[SCAN] Ge5Pb3 (Amm2), (010)-plane biaxial strain: +0.75%: density of states within about 0.2 eV of the Fermi level = 0.192 states/eV per atom
[PBEsol] V4NiPd (Cmmm): density of states within about 0.2 eV of the Fermi level = 1.021 states/eV per atom, shear modulus (Hill average) = 67.93 GPa, Young's modulus (Hill average) = 184.3 GPa, Poisson's ratio (Hill average) = 0.356, longitudinal speed of sound in a polycrystal = 6.150 km/s, transverse speed of sound in a polycrystal = 2.906 km/s
[r²SCAN+D3(BJ)] NbVWZr (F-43m): density of states within about 0.2 eV of the Fermi level = 1.406 states/eV per atom, mean Fermi velocity = 4.325 10⁵ m/s, Drude plasma energy (mean over directions) = 6.852 eV, resistivity times mean free path, ρλ (mean over directions) = 5.199 10⁻¹⁶ Ω m²
[r²SCAN+rVV10] RhRuSnZn (F-43m): density of states within about 0.2 eV of the Fermi level = 0.282 states/eV per atom, mean Fermi velocity = 7.999 10⁵ m/s
[PBEsol] ZrLiSi (P-6m2): density of states within about 0.2 eV of the Fermi level = 0.640 states/eV per atom, mean Fermi velocity = 2.645 10⁵ m/s, shear modulus (Hill average) = 75.96 GPa, Young's modulus (Hill average) = 183.7 GPa, elastic constant C11 = 204.5 GPa, elastic constant C12 = 39.14 GPa
[rMGGAC] Al5N2P2Sb (R3m) (remark: doubtful): density of states within about 0.2 eV of the Fermi level = 0.161 states/eV per atom
[HSE06] MgSn2Bi2 (Cmc21), on the lattice of MgSn2Sb2: density of states within about 0.2 eV of the Fermi level = 0.265 states/eV per atom
[vdW-DF2] CN2Nb3V (Immm): density of states within about 0.2 eV of the Fermi level = 0.606 states/eV per atom
[HSE06] Mo4TaW3 (Pmmm) (remark: doubtful): density of states within about 0.2 eV of the Fermi level = 0.432 states/eV per atom
[WC] B2InP3 (P3m1): density of states within about 0.2 eV of the Fermi level = 0.213 states/eV per atom
[HSE06] Al4Ir2Ti (R-3m): density of states within about 0.2 eV of the Fermi level = 0.231 states/eV per atom
[r²SCAN+SOC] BaPdZn2Sn (Imm2), at 2 GPa: density of states within about 0.2 eV of the Fermi level = 0.354 states/eV per atom
[HISS] Ru5V (Cmmm), keeping the VNi5 lattice: density of states within about 0.2 eV of the Fermi level = 0.595 states/eV per atom
[SOGGA] CTi4 (I41/amd): density of states within about 0.2 eV of the Fermi level = 1.123 states/eV per atom
[PBEsol] W2B (I4/mcm), +3% uniaxial strain along [100]: density of states within about 0.2 eV of the Fermi level = 0.590 states/eV per atom, energy relative to the unstrained cell = 14.14 meV/atom, uniaxial stress, positive in tension = 11.90 GPa
[optB86b-vdW] NbNiPt2 (Pmmn): density of states within about 0.2 eV of the Fermi level = 0.536 states/eV per atom
[LAK] ZrNiCuSi2 (I-4m2): density of states within about 0.2 eV of the Fermi level = 0.258 states/eV per atom
[r²SCAN+rVV10] laitakarite (Bi4SSe2), 1.5 GPa: density of states within about 0.2 eV of the Fermi level = 0.083 states/eV per atom
[r²SCAN+rVV10] GeTe (Cmc21): density of states within about 0.2 eV of the Fermi level = 0.190 states/eV per atom, mean Fermi velocity = 5.558 10⁵ m/s
[r²SCAN+SOC] TiPtAl (P63/mmc), -1.2% uniaxial strain along [11-20]: density of states within about 0.2 eV of the Fermi level = 0.623 states/eV per atom
[LDA] A15 Mo3Pt (remark: doubtful: the average over energy may be far from the value at the Fermi level itself, and can even change the other way): density of states within about 0.2 eV of the Fermi level = 0.986 states/eV per atom
[PBEsol] Mn2RhGe (P4/mmm): density of states within about 0.2 eV of the Fermi level = 0.669 states/eV per atom, mean Fermi velocity = 2.719 10⁵ m/s, spin polarisation near the Fermi level = -24.62 %, shear modulus (Hill average) = 86.92 GPa, Young's modulus (Hill average) = 228.0 GPa, elastic constant C11 = 270.5 GPa
[r²SCAN] antiperovskite Mn4N, +0.5% [001] uniaxial strain: density of states within about 0.2 eV of the Fermi level = 0.847 states/eV per atom, spin polarisation near the Fermi level = -63.80 %, largest spin moment on one atom = 3.968 μB, energy relative to the unstrained cell = 0.102 meV/atom, uniaxial stress, positive in tension = 0.518 GPa [lab value: unstrained Mn4N (Pm-3m): ordered moment = 3.9 μB (for Mn, corner site, neutron diffraction)]
[PBEsol] β-MgAgSb (P4/nmm): density of states within about 0.2 eV of the Fermi level = 0.143 states/eV per atom
[PBEsol] InAl2PBi2 (P3m1), on the lattice of InAl2PSb2: density of states within about 0.2 eV of the Fermi level = 0.181 states/eV per atom
[r²SCAN] IrTa2Ti (P42/mmc): density of states within about 0.2 eV of the Fermi level = 0.678 states/eV per atom
[r²SCAN] PtTiY (P4/nmm): density of states within about 0.2 eV of the Fermi level = 1.020 states/eV per atom, Drude plasma energy (mean over directions) = 3.365 eV, Drude plasma energy (in the basal plane) = 3.559 eV, Drude plasma energy (along c) = 2.941 eV, resistivity times mean free path, ρλ (mean over directions) = 13.48 10⁻¹⁶ Ω m², resistivity times mean free path, ρλ (in the basal plane) = 12.83 10⁻¹⁶ Ω m²
[TM] Mg2Ga (P-62m), on the lattice of Mg2Si (remark: doubtful): density of states within about 0.2 eV of the Fermi level = 0.484 states/eV per atom
[LDA] Mo2NiTi3 (P4/mmm), keeping the Ti3Mo2Al lattice: density of states within about 0.2 eV of the Fermi level = 1.067 states/eV per atom
[r²SCAN+SOC] Ti2TaSn (Cmcm): density of states within about 0.2 eV of the Fermi level = 0.814 states/eV per atom
[rSCAN] SrGaSi (I41md): density of states within about 0.2 eV of the Fermi level = 0.390 states/eV per atom
[LDA] MoP (P-6m2), +2.4% uniaxial strain along [1-100], other dimensions held: density of states within about 0.2 eV of the Fermi level = 0.441 states/eV per atom, mean Fermi velocity = 5.657 10⁵ m/s, energy relative to the unstrained cell = 9.395 meV/atom, uniaxial stress, positive in tension = 8.584 GPa